Pd5V(100) surface in Cmmm, d_slab = 3.8 Å by SevenNet-0 (machine-learned potential) => specific surface energy 1.49 J m-2
Pd3Zr2Te10 in P-1, neutral missing Te atom (v_Te) (site 3 of 5), 30-atom host supercell, chemical potentials taken from the elemental phases by rev-vdW-DF2 (remark: doubtful: it includes the strain energy of another functional's geometry) => formation energy E_f 0.49 eV
MoW3Nb2C6 in Pmm2, neutral missing C atom (v_C) (site 3 of 6), 48-atom host supercell, chemical potentials taken from the elemental phases by PET-OMat-S (machine-learned potential) => formation energy E_f 2.65 eV
HgCdC4N4Se4 in P1, substitutional Bi on the Se site (Bi_Se), site fraction 1/8 by DSH => theoretical largest spacing between adjacent energy levels near the Fermi level 2.809 eV, theoretical E_LUMO − E_HOMO 2.809 eV, total spin magnetic moment of the cell 1 μB, highest spin magnetic moment among all atomic sites 0.459 μB
Zn3MgCa2 in P63/mmc, substitutional Ag on the Mg site (Ag_Mg), site fraction 1/6 by SG4 (remark: doubtful: it includes the strain energy of another functional's geometry) => substitutional energy -0.36 eV
CuHf6As2(10-10) surface in P-62m, d_slab = 19.0 Å by HSE => theoretical VBM–CBM gap 0.00 eV
H4MnPO5F in P-1 by HSE => theoretical largest spacing between adjacent energy levels near the Fermi level 5.094 eV, theoretical E_LUMO − E_HOMO 5.094 eV, highest spin magnetic moment among all atomic sites 4.460 μB
beta-CuI in P-3m1, 2D slab, 2-layer stack by LDA => electron band mass 0.25 mₑ